{"formula": "RhIn2 intermetallic", "sg": "I4/mcm", "xc": "HISS", "electronic density of states near the Fermi level (within about 0.4 eV) [states/eV per atom]": 0.355}